Formula	Symmetry	System	Functional	Result
IrGe4	P3121	Bi substituting for Ir, 1 in 6	HSE06	electronic DOS in a window of about ±0.4 eV centered on the Fermi energy 0.240 states/eV per atom
intermetallic HfTi2Ga2	P4/mbm	-	HISS	electronic DOS in a window of about ±0.4 eV centered on the Fermi energy 0.668 states/eV per atom; VRH shear modulus G 99.13 GPa; E_VRH 239.6 GPa; elastic stiffness c11 274.3 GPa; elastic stiffness c12 62.26 GPa; elastic stiffness c13 89.51 GPa
intermetallic Mg2Pt9Ag	P4/mmm	Li on the Mg site (Li_Mg), substituted fraction x = 1/4	r2SCAN	electronic DOS in a window of about ±0.4 eV centered on the Fermi energy 0.726 states/eV per atom
intermetallic Ti4WCo3	P4/mmm	-	HSE06	electronic DOS in a window of about ±0.4 eV centered on the Fermi energy 0.642 states/eV per atom
platinum silicide PtSi2	Pnnm	-	r²SCAN-L	electronic DOS in a window of about ±0.4 eV centered on the Fermi energy 0.344 states/eV per atom
A15 V3Pd	Pm-3n	Ca substituting for V, 1 in 24	HSEsol	electronic DOS in a window of about ±0.4 eV centered on the Fermi energy 0.770 states/eV per atom
lanthanum zirconium oxide La6ZrO12	R-3	neutral O monovacancy (V_O) (next to 4 La), calculated in a cell of 38 atoms	PBEsol	electronic DOS in a window of about ±0.4 eV centered on the Fermi energy 0.864 states/eV per atom
intermetallic IrRhNiAl3	P3m1	neutral Rh monovacancy (V_Rh), calculated in a cell of 36 atoms	r2SCAN	electronic DOS in a window of about ±0.4 eV centered on the Fermi energy 0.416 states/eV per atom
intermetallic TaNb4Mo5	P4/mmm	neutral Nb antisite on the Ta site (Nb_Ta), calculated in a cell of 40 atoms	r2SCAN	electronic DOS in a window of about ±0.4 eV centered on the Fermi energy 0.702 states/eV per atom
magnesium zirconium nitride MgZr3N	Cmcm	Ta on the Zr site (Ta_Zr) (15-fold site), substituted fraction x = 1/18	r²SCAN+D3(BJ)-ATM	electronic DOS in a window of about ±0.4 eV centered on the Fermi energy 0.593 states/eV per atom
magnesium beryllium rhodium boride Mg2BeRh5B2	P4/mbm	-	r2SCAN	electronic DOS in a window of about ±0.4 eV centered on the Fermi energy 0.307 states/eV per atom
yttrium zirconium nitride Y3Zr2N4	P-3m1	neutral Zr monovacancy (V_Zr), calculated in a cell of 36 atoms	r²SCAN+D3(BJ)-ATM	electronic DOS in a window of about ±0.4 eV centered on the Fermi energy 0.414 states/eV per atom